DFT results

With r2SCAN+rVV10, we obtain for (0001)-oriented wurtzite-type AlN between Ru(0001) electrodes at zero bias (8 cation planes thick, hcp Ru strained to fit the film, abrupt single-domain model, with 1/3 H added for each outermost cation at its top interface, polarized toward the top interface, planes counted from the interface that the polarization points away from) (remark: not checked against measurements) an average cation Bader charge in cation layer 7 of 2.40 e and an average cation Bader charge in cation layer 8 of 2.29 e. With r2SCAN+rVV10, we obtain for a shorted capacitor of polar (Pca21) Hf0.5Zr0.5O2 (001) between W(110) electrodes (8 cation planes thick, ordered alloy, bcc W strained to fit the film, abrupt single-domain model, polarization counted from cubic fluorite, with V in place of all the outermost cations and 1/2 O added for each outermost cation at its top interface, polarized away from the top interface, planes counted from the interface that the polarization points away from) (remark: not checked against measurements) an average cation Bader charge in cation layer 7 of 2.66 e and an average cation Bader charge in cation layer 8 of 2.30 e.